Calculated properties

When NaV2O4 [Pnma] is calculated with DFT (r2SCAN), the K0 is 168 GPa.
When ordered Hg0.25Zn0.75GaAsTe [Pm, no. 6] is calculated with r²SCAN+rVV10, the volume per atom is 25.8 Å³ per atom.
We ran DFT (r2SCAN) on fergusonite lanthanum niobate [C2/c, no. 15] and found that its optical dielectric constant is 4.41, its minimum optical phonon frequency at q = 0 is 92 cm-1, its highest Γ-point phonon frequency including LO–TO splitting is 827 cm-1 and its average frequency of the IR-active modes is 119 cm-1.
We ran DFT (r2SCAN) on Pd11Au2Hg2InSb2 [Cmmm] and found that its modulus of rigidity (G) is 30 GPa and its E is 84 GPa.
We ran r²SCAN+rVV10 on KSr2LaGe2Se2S6 [P-1] (no spin) and found that its formation enthalpy is -1.55 eV/atom.
We ran DFT (r2SCAN) on CoNi2GeAs [Pnma, no. 62] and found that its volume per atom is 12.6 Å³ per atom.
When WSi2N4 [P63/mmc, no. 194] is calculated with hybrid DFT (HSE06), the calculated minimum direct band gap is 2.99 eV, the calculated band gap in the presence of spin-orbit coupling is 2.55 eV, the theoretical density is 6.43 g/cm³ and the energy relative to competing phases is -86 meV per atom.
We ran DFT (r2SCAN) on the (20-21) ordered Hf0.5Ti0.5N surface [P63/mmc, no. 194] and found that its surface formation energy is 2.19 J/m2.
When PbAlSbO6 [P312] is calculated with r²SCAN+rVV10, the K0 is 69 GPa.
We ran DFT (r2SCAN) on Sc7C5 [C2/m] and found that its calculated band gap is 0.00 eV.
We ran DFT (r2SCAN) on a neutral N vacancy in CuZn19SnGe19N40 [P1] (N-rich) and found that its formation energy E_f is 0.52 eV.
When Nb2BC [Cmcm, no. 63] is calculated with DFT (r2SCAN), the formation enthalpy is -0.73 eV/atom.
When MoB6O12 [R-3, no. 148] is calculated with hybrid DFT (HSE06), the calculated minimum direct band gap is 4.03 eV and the calculated band gap in the presence of spin-orbit coupling is 3.87 eV.
When the (311) Ta2Os4IrGeB2 surface [P4/mbm, no. 127] is calculated with DFT (r2SCAN), the surface formation energy is 2.70 J/m2.
We ran r²SCAN+rVV10 on Na2MgI2Br2 [Cmmm, no. 65] and found that its formation enthalpy is -1.55 eV/atom.
When the (102) surface plane of lanthanum tin telluride La6SnTe7 [P21, no. 4] is calculated with DFT (r2SCAN), the r2SCAN E_ads(H2, molecular) is -0.20 eV.
When ZnSnP2 (zinc tin phosphide) [R-3m, no. 166] is calculated with r²SCAN+rVV10, the theoretical density is 4.57 g/cm³, the energy relative to competing phases is 125 meV per atom, the cohesive energy of the solid is 3.20 eV/atom and the DOS at the Fermi level is 0.17 per eV per atom. Measurements on ZnSnP2 (chalcopyrite, I-42d) find a density of 4.527 g/cm³ (X-ray).
We ran DFT (r2SCAN) on the (11-21) surface of IrB [P-6m2] and found that its work function is 5.01 eV.
We ran DFT (r2SCAN) on the (0001) surface plane of niobium gold carbide Nb2AuC [P63/mmc, no. 194] (remark: on the Nb side of (0001), next to Nb) and found that its ΔE‡_diss(H2O*, r²SCAN) is 0.34 eV, its r2SCAN energy of H2O fragments coadsorbed on neighboring sites is -3.40 eV and its r2SCAN saddle-point energy for H2O dissociation is -0.42 eV.
When Li4ZnGe2Te3S4 [C2, no. 5] is calculated with hybrid DFT (HSE06), the calculated band gap is 2.26 eV.
We ran DFT (PBEsol) on the (21-30) surface plane of gold molybdenum nitride AuMoN2 [P63/mmc, no. 194] and found that its surface formation energy is 2.00 J/m2.
We ran r²SCAN+rVV10 on the thallium rhodium telluride TlRhTe2 [R-3m, no. 166] and found that its magnetic moment is 0.00 μ_B/atom.
When the barium palladium ruthenium oxide Ba3PdRu2O9 [P63/mmc, no. 194] is calculated with hybrid DFT (HSE06), the calculated band gap is 2.13 eV.
When Hf2NbC2N [Immm, no. 71] is calculated with DFT (r2SCAN), the K0 is 277 GPa.